the aqueous cleavage of the Ge-O bond of Ge(OH)3-OGeH3 (a cluster model of GeO2) by H3PO4 (3 further explicit waters, etchant at 1 mol/L, associative path) was studied in r²SCAN-D4/SMD//B3LYP-D4 (remark: this method missed its lab check), where its Δ‡G at 25 °C (greatest increase from the reactants or any preceding local minimum) equals 28.8 kJ/mol and its log10 of the per-bond transition state theory rate in s⁻¹ at 25 °C in 1 M etchant equals 7.7.

The Rh interstitial (Rhᵢ) in β-trisilicon tetranitride (space group P6₃/m) (charge -1, atom: N with 3 Si at 1.71 to 1.76 Å, 2.9 Å from the defect) was studied in r2SCAN meta-GGA, where its ground-state q_Bader(N) equals -2.31 e and its defect-induced change in the Bader charge on nitrogen equals 0.00 e.

SiH₄* dissociation to SiH₃* and H* on Mo/Si-terminated t-MoSi₂(110) was studied in harmonic transition-state theory on r²SCAN+rVV10//rev-vdW-DF2 (remark: the same calculation in rev-vdW-DF2 missed its lab check on barriers), where its decadic logarithm of the forward rate coefficient in s⁻¹ at 200 °C equals 11.9, its decadic logarithm of the forward rate coefficient in s⁻¹ at 300 °C equals 12.3, its decadic logarithm of the forward rate coefficient in s⁻¹ at 400 °C equals 12.5, its log10 of the reverse rate constant in s⁻¹ at 300 °C, per site at unit coverages equals 13.1 and its log10 of the reaction probability per gas-surface collision at 300 °C equals 0.0.

gaseous RuF2(CO)2⁺ (quartet, cation of: dicarbonyldifluororuthenium) was studied in PBE0-D3(BJ)//ωB97X-D3(BJ), where its ΔEel(quartet → doublet) equals 0.43 eV.

Within HSE06 on r²SCAN geometries, an In atom (with a share of the trapped electrons; neighbours O at 2.11, 2.21, 2.24 and 2.25 Å; nearest metal Zn at 2.58 Å; 1.52 Å from the defect) at an O vacancy (charge 0; the missing O was bonded to 1 In, 1 Ga and 1 Zn; nearest metals In at 1.5 Å, Zn at 1.7 Å, Ga at 2.7 Å, Zn at 2.9 Å and Zn at 3.5 Å) in low-density a-InGaZnO₄ model with ρ = 4.75 g·cm⁻³ (remark: such values missed their lab check, which had only other elements; a learned potential made the glass; includes a lasting rearrangement of the glass) is found to have a C_Q (e²qQ/h) of ¹¹⁵In of -254 MHz and an asymmetry ηQ of the quadrupole coupling tensor of 0.57.

the gas-phase reaction Ir(MeCp)(cod) → Ir(MeCp) + cod (cod: 1,5-cyclooctadiene) was studied in ωB97M-V//PBE0-D3(BJ) (remark: not checked against measurements), where its molar enthalpy of reaction at 298 K equals 490.4 kJ/mol.

Within GGA-PBEsol, randomly placed interstitial O atoms in Ru2Al3 (space group I4/mmm) (3.0 per 100 lattice sites) is found to have a typical O–O nearest-neighbor distance of 4.76 Å, a typical nearest-neighbor distance from O to Ru of 2.05 Å, a typical nearest-neighbor distance from O to Al of 1.75 Å, a typical Ru–Ru nearest-neighbor distance of 3.02 Å, a typical nearest-neighbor distance from Ru to Al of 2.49 Å and a typical Al–Al nearest-neighbor distance of 2.74 Å.

An ordered monolayer of the carboxylic acid C19H38O2 (R-COOH → RCOO* + H*, R = octadecyl, H* on a surface anion) on pristine (101) face of TiO₂ in the anatase structure was studied in rev-vdW-DF2 (remark: not checked against measurements; a small difference, which magnifies errors), where its ΔE per added molecule (2.58 → 3.45 molecules/nm², ΔE < 0 favorable) equals -2.8 eV and its ΔE per added molecule (3.45 → 5.17 molecules/nm², ΔE < 0 favorable) equals -2.6 eV.

Sc on Ir's site at the intrinsic stacking fault on (111) in Ir (space group Fm-3m) was studied in r2SCAN meta-GGA (remark: this method missed its lab check), where its Δγ per 1% of sites (dilute random solution estimate) equals -28.9 mJ/m².

Within RPBE//rev-vdW-DF2, the surface reaction C5H5* → cyclo[CCHCHCHCH]* + H* over Mo(321) is found to have an activation energy from the adsorbed reactant of 0.68 eV.

monoclinic (P21/c) HfO2 with Al on 6.25% of the cation sites and Nb on 6.25% of the cation sites (clamped to the polar phase's (001) plane at +2% biaxial strain, in its own lowest orientation, one quasi-random Hf28Al2Nb2O64 cell) was studied in r²SCAN+rVV10, where its effective CN of Al equals 5.3, its average bond length of Al equals 1.942 Å, its effective CN of Hf equals 6.6, its average bond length of Hf equals 2.117 Å, its effective CN of Nb equals 6.4 and its average bond length of Nb equals 2.036 Å.

B20 CoSi(001)/TiN(111) CSL heterointerface (Ti-terminated TiN) with interstitial B (solute coverage 1 atom per 1.15 nm², 6:15 coincidence cell, 0° rotation, TiN strained 1.5% and -2.4%) was studied in GGA-PBEsol (remark: not checked against measurements; an idealized interface, with no sites tried inside the TiN; the interface was relaxed in a higher electronic state), where its E_seg,min (bulk interstitial reference in CoSi, negative = bound) equals -2.84 eV.

Within r²SCAN + Boltzmann transport, tetragonal yttrium dicarbide (space group I4/mmm) (remark: this method missed its lab check) is found to have an EMFP at 295 K, ∥ a (ρλ product / phonon-limited resistivity) of 6.94 nm, a c-axis electron mean free path at 295 K, ρλ/ρph of 8.34 nm, a current-weighted electron mean free path along the a axis at 295 K of 7.56 nm and a λe along c (current-weighted, T = 295 K) of 8.35 nm.

A vacancy of Si next to interstitial F in zinc-blende SiGe (space group F-43m) (an ordered alloy, net spin 1 μB at charge 0 and 2 μB at charge -1) was studied in HSE06 hybrid DFT (remark: the same atoms are lower as another defect; the spin is unsure), where its acceptor level (0/-1) above Ev equals 0.62 eV and its acceptor level (0/-1) below Ec equals 0.47 eV.

Within r²SCAN+rVV10, CF2 adsorbed on aminated monoclinic HfO2(001), with 3.8 bridging NH2 and 3.8 bridging OH per nm² (coverage 0.95 per nm², reacted: CHF2 (with H from the surface, on N)) (remark: not checked against measurements; the surface is metastable, as it has a lower form; other products may be lower) is found to have a ΔE_ads, reactive, from the gas phase (exothermic < 0) of -2.89 eV.

Within transition-state theory on r²SCAN+rVV10, the etch step SF6(g) → 3 F (each on 1 Pt) + SF3 (near the surface, with no covalent bond to it), where the SF3 is held as a cation (SF6 breaking its S-F bond) on bare Pt(111) (1.07 nm² cell) (remark: not checked against measurements; a structure isn't fully relaxed; its electronic state is in doubt) is found to have a common logarithm of the reaction frequency per free site in s⁻¹ at 25 °C, gas supplied at 1 Torr of -10.2, a common logarithm of the reaction frequency per free site in s⁻¹ at 250 °C, gas supplied at 1 Torr of -3.7, a common logarithm of the reaction frequency per free site in s⁻¹ at 600 °C, gas supplied at 1 Torr of 0.0, a log10 k (k in s⁻¹) at 25 °C, starting from the adsorbed state of -4.7, a log10 k (k in s⁻¹) at 250 °C, starting from the adsorbed state of 3.6 and a log10 k (k in s⁻¹) at 600 °C, starting from the adsorbed state of 8.1.

Within ωB97M-V//r²SCAN+rVV10, the reaction Li* + F* + CH3OH(g) → Li vacancy + Li(OCH3)(g) + HF(g) at a top Li atom (originally bonded to 5 F) on LiF (100) (surface area of 1.18 nm² per cell) (remark: r2SCAN+rVV10 missed its lab check on which materials etch) is found to have an energy change of the overall reaction per etched atom of 4.80 eV.

The reaction Hf(NEtMe)4 → C12H31HfN4* + H* (by C-H scission; Hf(NEtMe)4 = tetrakis(ethylmethylamido)hafnium) at a full inhibitor layer of acetylacetone (enol) (bound by Hacac → C5H7O2* + ½ H2; 2.5 per nm²) on bare ruthenium(0001) (A = 1.57 nm² per cell) was studied in r²SCAN+rVV10 (remark: not checked against measurements; a product has no bond to the surface, and might desorb; the inhibitors move aside, over an unknown barrier), where its energy of the adsorbed products relative to the separated reactants equals -0.11 eV.

the gas-phase reaction TaO(OMe)3 → TaO(OMe)2 + OMe was studied in a collision-limit estimate on r²SCAN-D4//PBE0-D3(BJ) (remark: not checked against measurements), where its log10(k∞,max/s⁻¹) at 200 °C equals -31.0, its log10(k∞,max/s⁻¹) at 300 °C equals -22.2 and its log10(k∞,max/s⁻¹) at 400 °C equals -16.0.

Within r2SCAN meta-GGA, the 98 O atoms in a-InGaZnO (In:Ga:Zn = 2:2:1) (pristine, quenched model 8) (remark: not checked against measurements; a learned potential made the glass) is found to have a mean O 1s core-level binding-energy shift for the 10 sites with 1 In, 1 Ga and 1 Zn nearest neighbors (initial state, relative to the mean of all O sites) of -0.17 eV and a mean O 1s core-level binding-energy shift for the 4 sites with 1 In, 1 Ga and 2 Zn nearest neighbors (initial state, relative to the mean of all O sites) of 0.22 eV.

a free-standing wurtzite (P6_3mc) AlN(112̄0) slab with 10 cation layers (adsorbate density 1 HF/27 Å² on each face) was studied in LDA on r²SCAN+rVV10 geometries (remark: not checked against measurements; sensitive to the arrangement of H), where its magnitude of the vacuum-level step across the film equals 0.01 eV.

Within ωB97M-V//ωB97X-D3(BJ), gaseous MoMeF4 (name: tetrafluoro(methyl)molybdenum) (remark: not checked against measurements) is found to have an ionisation energy (vertical) of 9.76 eV, a vertical electron affinity of 1.95 eV, an adiabatic electron affinity Eea of 2.83 eV and an anion vertical electron detachment energy (VEDE) of 3.49 eV.

The reaction [CHO2]* + HfCl4 → Cl* + [CHO2]HfCl3 at a full inhibitor layer of HCOOH (bound by HCOOH + OH* → CHO2* + H2O; 4.1 per nm²), less one molecule per cell, on OH-terminated amorphous SiO₂ (4.1 OH nm⁻²) (A = 1.45 nm² per cell) was studied in optB88-vdW//r²SCAN+rVV10 (remark: not checked against measurements; one patch of a glass that a learned potential made; the slab has a lower form), where its energy of the adsorbed products relative to the separated reactants equals -0.96 eV and its reaction energy to the fully separated products, referenced to the separated reactants equals 0.23 eV.

Within r²SCAN+rVV10, perovskite SrHfO3 with 2 Nb for Hf and 1 Sr vacancy in 8 formula units (lowest arrangement found, stress-free, space group P1) (remark: not checked against measurements) is found to have a fractional contribution of oxygen to the valence band edge of 0.96, a CBM Nb fraction of 0.59, a CBM Hf fraction of 0.25, a CBM O fraction of 0.11 and a CBM Sr fraction of 0.05.

The reaction Zr-O + H2O → Zr-OH + H-O of one molecule with one Zr-O bond in amorphous ZrSiO4 (at one 2.07 Å bond picked for a low transition state, with the attacked Zr bonded to 5 O, and the leaving O to 3 Zr at angles of 99° and 155° to the bond) was studied in r²SCAN+rVV10 (remark: a learned potential made the glass; other bonds change too; the attacked bond doesn't fully break), where its change in zero-point energy from the isolated gas molecule and empty glass to the transition state equals 0.00 eV and its ZPE-corrected minus uncorrected reaction energy (both measured from the free gas and the empty glass) equals 0.12 eV.

One impact of a neutral 8 eV He atom on bare W(100) slab (incident along the normal, on a line that passes 0.35 Å from W 1.5 Å below the top and 1.87 Å from W 3.1 Å below the top, slab at 0 K, depths below the host's highest atom, negative above it) was studied in r²SCAN molecular dynamics (remark: one trajectory, not a mean), where its depth of the incident particle at 22.7 fs equals 0.21 Å, its depth of the incident particle at 28.2 fs equals -0.28 Å, its depth of the incident particle at 32.8 fs equals -0.89 Å, its depth of the incident particle at 36.6 fs equals -1.49 Å, its depth of the incident particle at 43.8 fs equals -2.70 Å and its depth of the incident particle at 47.3 fs equals -3.31 Å.

Within PBEsol ΔSCF on r²SCAN geometries, a vacancy of Si in Si2N2O (space group Cmc21) (charge -4, atom: Si with 3 N at 1.59 to 1.77 Å and 1 O at 1.66 Å, 2.9 Å from the defect) (remark: such values missed their lab check; the frozen core may make Si's shifts 10 to 20% too large) is found to have an EB(Si 2p) − EB(Si 2p, perfect crystal) of -3.58 eV.

Within LAK on r²SCAN geometries, an O atom (bonded to 3 In and 1 Zn; 3.73 Å from the defect) at interstitial H (charge -1; as a hydroxyl; nearest metals Zn at 2.4 Å, Zn at 2.5 Å, Zn at 2.5 Å, Zn at 2.5 Å and Zn at 2.6 Å) in amorphous In-Zn oxide (In:Zn = 1:5) (remark: such values missed their lab check; a learned potential made the glass; it may ionize in a larger cell; metals trap two of the electrons, and in HSE06 such forms are almost never as stable as charge +1) is found to have a ¹⁷O QCC (C_Q) of 3.22 MHz.

an unsupported 4-cation-layer ZrO₂ (110) slab cleaved from the tetragonal P42/nmc phase (hkl relative to a 3.6 Å × 3.6 Å × 5.2 Å cell, unpassivated, symmetry enforced) was studied in r²SCAN on r²SCAN+rVV10 geometries (remark: not checked against measurements), where its bulk energy of the parent phase with respect to monoclinic P21/c bulk equals 79.8 meV per cation.

Within detailed balance with unit sticking on RPBE//rev-vdW-DF2, SiO adsorbed on Si-terminated NbSi2(10-12) (remark: the same calculation in rev-vdW-DF2 missed its lab check on binding energies) is found to have a log10(k_des/s⁻¹) at 200 °C of -5.3, a log10(k_des/s⁻¹) at 300 °C of -1.5 and a log10(k_des/s⁻¹) at 400 °C of 1.1.

Within ωB97X-V, the pre-reaction complex of the gas-phase ligand exchange MoOF₄ + Al(CH₃)₂Cl → MoOClF₃ + Al(CH₃)₂F (multiplicity = 1) is found to have an Al–F separation for the bond created by the reaction of 1.86 Å and a Mayer bond index of the Al-F bond that the reaction creates of 0.47.

Within r2SCAN meta-GGA, a Ga atom (neighbours O at 1.83, 1.85 and 1.91 Å; H at 1.56 Å; nearest metal Zn at 2.85 Å; 1.56 Å from the defect) at interstitial H (charge -1; as H on metal; nearest metals Ga at 1.6 Å, Zn at 2.4 Å, Ga at 3.0 Å, Ga at 3.2 Å and Zn at 3.3 Å) in a-Ga-Zn-O (cation ratio Ga:Zn = 1:1) (remark: such values missed their lab check; a learned potential made the glass; usually not the lowest form at this charge) is found to have a ⁷¹Ga quadrupolar coupling constant C_Q of -21.0 MHz and an asymmetry ηQ of the quadrupole coupling tensor of 0.87.